Task: estimate the MACE-MPA-0 (machine-learned potential) result for Li₆NCl₃ (No. 164).
Answer: lowest optical phonon at the zone centre (negative if imaginary) 70.62 cm⁻¹

Q: What does HSE06 give for Cd₃SnSe₄ (No. 121) (uniaxial strain ε = +1% along [100])?
A: The lowest optical phonon at the zone centre (negative if imaginary) is 38.55 cm⁻¹.

Task: estimate the PBEsol result for LaLuO3 (P-6m2).
Answer: lowest optical phonon at the zone centre (negative if imaginary) 82.29 cm⁻¹, mean electronic relative permittivity 3.743, mean lattice thermal conductivity at 300 K 11.12 W/(m K), lattice thermal conductivity across the c axis at 300 K 9.196 W/(m K), lattice thermal conductivity along the c axis at 300 K 14.96 W/(m K) and mean lattice thermal conductivity at 300 K with a single isotope of each element 11.12 W/(m K)

Task: estimate the PET-OMat-S (machine-learned potential) result for BaGa (No. 166) (uniaxial strain ε = -3% along [112̄0]).
Answer: lowest optical phonon at the zone centre (negative if imaginary) 38.07 cm⁻¹